DFT results

We ran HSE06 on NiMn2S4 (C2/m, No. 12) (remark: not the ground state) and found that its density of electronic states g(E) within roughly 0.2 eV on either side of the Fermi level is 0.354 states/eV per atom, its spin polarization near the Fermi level is -14.95 % and its maximum atom-resolved spin moment is 3.331 Bohr magnetons.